Computed values

DD-PBE0 on HSE06 geometries run on wurtzite GaN in P63mc, Pb on Ga's site, charge 0, spin 1/2, about C3v symmetry, nucleus: N with 3 Ga at 1.92 to 1.93 Å and 1 Pb at 2.23 Å, 3.66 Å from the atom with the most spin, mean of 3 alike finished: isotropic ¹⁴N hfcc = 50.9 MHz, dipolar hyperfine coupling T of ¹⁴N (A∥ = A_iso + 2T) = 8.60 MHz, ¹⁴N nuclear quadrupole coupling constant = 0.06 MHz, spin density integrated over the atom's Voronoi cell = 0.167 electrons
r²SCAN run on As on Si's site near the interface of SiO2 on Si(001) (model 3), 1.6 Å into the amorphous SiO2 from interface 2, at a site bonded to 4 O (remark: one site in one model; shallow levels aren't counted) finished: stable charge state q for EF = EV (Si) = 1 e, q at EF = E_CBM of Si = -1 e
HSE run on monoclinic HfO2 in P21/c, Ti on Hf's site next to a vacancy of O, in its lowest form at each charge (remark: not checked against measurements) finished: V_rel (q = +2, EF = VBM) = -4.6 Å³, relaxation volume for q = +2, EF at the CBM = -4.5 Å³, dE_f/dε_∥ ((001) biaxial strain, tension positive, charge state +2, EF = E_VBM) = 121 meV/%, strain derivative of the defect formation energy under uniaxial tension along [100], charge state +2, Fermi level at the VBM = 66 meV/%
rev-vdW-DF2 run on Sb_Si defect 2.3 Å beneath the Mo/Si-terminated tetragonal MoSi2(110) surface (remark: this method missed its lab check on pure metals) finished: substitution energy of Sb for Si (Sb referenced to gas-phase SbH3 minus 3/2 H2, Si to solid Si) = 0.58 eV, solute segregation energy (zero at the corresponding site 4.5 Å deep, negative where this site is more stable) = -0.02 eV
LAK ΔSCF on r2SCAN geometries run on amorphous Ga2O3, O atom (of a hydroxyl; neighbours Ga at 1.82 Å (which has 4 O), Ga at 2.04 Å (4 O); H at 0.979 Å; 0.98 Å from the defect) at interstitial H (charge -1; as a hydroxyl; nearest metals Ga at 2.4 Å, Ga at 2.6 Å, Ga at 3.0 Å, Ga at 3.4 Å and Ga at 3.4 Å) (remark: a learned potential made the glass; metals trap two of the electrons; includes a lasting rearrangement of the glass; without the cell's charged background, about 0.2 eV higher per unit of positive charge) finished: ΔBE(O 1s) relative to the O mean in the defect-free film = 1.10 eV
r2SCAN+rVV10 run on H-saturated Si(100)-2×1 (two H per dimer, one on each Si), band of the bend of CH bonded to two C and Ru (the 2nd highest in wavenumber of 6 such; one mode per cell) at the reacting site after the step Si-H* + RuCp2 → Si-Ru(C5H5)* + CpH, 1.2 nm² cell (remark: not checked against measurements; the product may have lower forms) finished: infrared intensity per cell for polarization perpendicular to the surface = 0.0 km/mol
r2SCAN+rVV10 run on one adsorbed Ta atom on a (100)-oriented Cu substrate compressed by 3% along both in-plane directions (remark: functionals disagree on its spin) finished: closest Cu separation at the energetically most favourable adsorption site = 2.45 Å, height above the topmost atom of the clean surface at the most stable adsorption site = 1.72 Å, atoms-in-molecules (AIM) charge at the lowest-energy site = 0.68 e, unsigned Hirshfeld spin moment of the adatom in its ground-state adsorption site = 1.34 μB
r2SCAN+rVV10 run on barium-doped Hf0.5Zr0.5O2 in the polar Pca2_1 phase, Ba on 3.12% of cation sites with compensating V_O on 1.56% of O sites, clamped to the polar phase's (001) plane at +2% biaxial strain, in its own lowest orientation, one quasi-random Zr16Hf15BaO63 cell finished: effective coordination number of Ba = 6.9, average bond distance of Ba to its bonded neighbors = 2.609 Å, effective coordination number of Hf = 6.5, average bond distance of Hf to its bonded neighbors = 2.134 Å, effective coordination number of Zr = 6.5, average bond distance of Zr to its bonded neighbors = 2.149 Å
HSE06-D3(BJ)//r2SCAN+rVV10 with a CCSD(T) cluster correction run on Cl-terminated α-cristobalite SiO2(101) (4.9 Cl nm⁻²), etch step (*O)3SiCl + HCl(g) → (*O)2SiCl2 + *OH (HCl breaking the Si-O back bond), 1.63 nm² cell (remark: r2SCAN+rVV10 missed its lab check on barriers) finished: activation energy Ea with respect to the adsorbed reactant state = 1.82 eV, transition state energy ETS referenced to the free reactants = 1.65 eV, reverse barrier = 0.70 eV, effective barrier (largest energy rise from an earlier to a later state along the pathway) = 1.82 eV
rev-vdW-DF2 run on bare wurtzite ZnO(10-10), ordered monolayer of the thiol C11H24S (R-SH → RS* + H*, R = undecyl, H* on a surface anion), 3.98 molecules per nm², 2 per cell (remark: this kind of calculation missed its lab check; such tilts were far too large) finished: average angle between the molecular tails and the surface normal = 46 deg
r2SCAN+rVV10 run on isolated Mg adatom on fully H-terminated diamond(111), one H per top C atom finished: closest H separation at the energetically most favourable adsorption site = 3.37 Å, height above the topmost atom of the clean surface at the most stable adsorption site = 3.04 Å, atoms-in-molecules (AIM) charge at the lowest-energy site = 0.04 e, unsigned Hirshfeld spin moment of the adatom in its ground-state adsorption site = 0.00 μB
r2SCAN+rVV10 run on bare Ir(111), band of the bend of CH bonded to two C and Co (mixed with the C-C stretch of CH bonded to two C and Co; the 4th highest in wavenumber of 6 such; 2 modes per cell) at the reacting site after the step CoCp(CO)2 → Co(C5H5)(CO)* + CO*, 1.0 nm² cell (remark: such values missed their lab check in r2SCAN+rVV10; the product may have lower forms) finished: minimum harmonic wavenumber among the band's modes = 1016 cm-1, position of the band's highest-lying mode in the harmonic approximation = 1022 cm-1
harmonic transition-state theory on rev-vdW-DF2 run on CH3CH2OH(ads) → CH3CH2O(ads) + H(ads) on Ru(0001) at a CH2CHCHCH2 precoverage of 2.0 nm⁻², 1.02 nm² cell (remark: this method missed its lab check on clean surfaces' barriers) finished: log₁₀ of the forward rate constant kf (s⁻¹) at 200 °C = 9.3, log₁₀ of the forward rate constant kf (s⁻¹) at 300 °C = 9.9, log₁₀ of the forward rate constant kf (s⁻¹) at 400 °C = 10.4, log10(k_rev/s⁻¹) at 300 °C, per site at unit coverages = 3.3
HSE run on 2H-molybdenum disulphide in P63/mmc, substitutional Ti on the Mo site, net spin 1 μB at charge -1 and 0 μB at charge -2 (remark: an unsure charge correction) finished: configuration-coordinate difference ΔQ between the q = -1 and q = -2 equilibrium geometries = 0.47 amu^½ Å, maximum atomic displacement between charge states -1 and -2 = 0.02 Å
HSE run on a-Al2O3/a-InGaZnO4 stack, Al atom (bonded to 5 O at 1.75 to 2.06 Å; 2.1 Å from the defect's centre; 5.1 Å into the amorphous Al2O3 from the interface) at an O vacancy (charge +2; 4.3 Å into the amorphous Al2O3 from the interface) in a stack (remark: one small model of the interface; includes a wider rearrangement of the stack) finished: ground-state intrinsic atomic orbital (IAO) charge on the aluminum atom = 1.32 e
rev-vdW-DF2 run on Al(N(CH3)2)3 adsorbed on Al-terminated θ-CuAl2(001) precovered with 1.1 iPr-amd per nm², 1.83 nm² cell, iPr-amd: N,N'-diisopropylacetamidinate (remark: the surface itself rearranges) finished: adsorption-induced work function change = -0.14 eV, largest harmonic frequency of the adsorbed species = 3013 cm-1
transition-state theory on RPBE//r2SCAN+rVV10 run on GaF3(01-12) (6-fold coordinated site), ligand transfer F* + SiHCl(CH3)2 → Cl* + SiHF(CH3)2, which hands Cl to a top Ga atom (originally bonded to 6 F), 2.01 nm² cell (remark: r2SCAN+rVV10 missed its lab check on barriers; a lower path may exist) finished: log10 of the rate per vacant site in s⁻¹ for barrier crossing from the gas phase, 1 Torr and 150 °C = -8.5, log10 of the rate per vacant site in s⁻¹ for barrier crossing from the gas phase, 1 Torr and 250 °C = -6.8, log10 of the rate per vacant site in s⁻¹ for barrier crossing from the gas phase, 1 Torr and 350 °C = -5.6
optB88-vdW//rev-vdW-DF2 run on the reaction Al(CH3CH(CH2)CH3)(dmap)* → Al(dmap)* + CH3CH(CH2)CH3* on Al/Cu-terminated η2-CuAl(001) (axes b < c < a), dmap: 1-dimethylamino-2-propoxide (remark: the same calculation in rev-vdW-DF2 missed its lab check) finished: transition-state energy relative to the adsorbed reactant = 0.96 eV
HSE06 on r2SCAN geometries run on amorphous Ga-Zn-O with Ga:Zn = 1:2, O atom (bonded to 3 Zn; 3.93 Å from the defect) at interstitial H (charge -1; as a hydroxyl; nearest metals Zn at 2.3 Å, Zn at 2.4 Å, Zn at 2.4 Å, Zn at 2.7 Å and Ga at 2.9 Å) (remark: such values missed their lab check; a learned potential made the glass; it may ionize in a larger cell; metals trap two of the electrons, and in HSE06 such forms are almost never as stable as charge +1; includes a lasting rearrangement of the glass) finished: ¹⁷O quadrupole coupling constant (C_Q) = 2.01 MHz
LC-ωPBE-D3(BJ)/SMD//B3LYP-D4 run on silicon nitride Si-N scission by HF2⁻ with NH4⁺ (aqueous, cluster model Si(NH2)(OH)2-NH2), 3 further explicit waters, etchant at 1 mol/L, its parts already together, associative path (remark: this method missed its lab check) finished: Gibbs free energy of association of the separated reactants into the reactant complex at 25 °C = 0.1 kJ mol⁻¹, G_rel of the 1st TS (forming Si–F bond, 25 °C, zero at separated reactants) = 23.9 kJ mol⁻¹, Gibbs energy of the addition intermediate at 25 °C measured from the isolated reactants = -35.7 kJ mol⁻¹, ΔG‡(TS2) with respect to the separated reactants for Si–N bond scission at 25 °C = -13.0 kJ mol⁻¹, G(product complex) − G(separated reactants) at 25 °C = -40.0 kJ mol⁻¹
HISS run on oxygen vacancy in 2:3:1 amorphous In-Ga-Zn oxide (In:Ga:Zn cation ratio), 174-atom sample no. 4 (remark: a learned potential made the glass; not checked against measurements) finished: E_CBM − ε(+2/0), each charge state in its own ground-state site = 0.13 eV
r2SCAN+rVV10 run on bixbyite Y2O3(111) ALD starting surface with 3.1 bridging hydroxyls (OH) per nm², reaction O-H* + InMe3 → O-InMe2* + CH4 (first ligand exchange), 1.94 nm² cell (remark: this method missed its lab check on barriers) finished: energy barrier measured from the adsorbed state = 1.28 eV, relative energy of the transition state (zero = separated reactants) = -0.67 eV, reverse barrier from the adsorbed products = 1.24 eV
r2SCAN+rVV10 run on single Y atom on freestanding 1T-PtS2 monolayer with two S vacancies at nearest sites on opposite faces, where it lands (remark: this method missed its lab check) finished: out-of-plane distance from the centre plane of the sheet = 1.54 Å
r2SCAN+rVV10 run on β-Si3N4(0001) surface terminated with 6.0 NH2 and 6.0 NH per nm², band of the Si-C stretch of CH3 bonded to Si (mixed with the skeletal bend at Si bonded to C and three N; symmetric Si-N stretch of NH bonded to two Si; the higher in wavenumber of 2 such; one mode per cell) at the reacting site after the step N-H* + SiMe2(NMe2)2 → N-SiMe(NMe2)2* + CH4, 1.5 nm² cell (remark: the product may have lower forms) finished: avg. bond length (stretching bonds) = 1.871 Å, Cartesian IFC between the bonded atoms in the bond direction = 14.3 eV/Å², participation of the named motion in the band = 32 %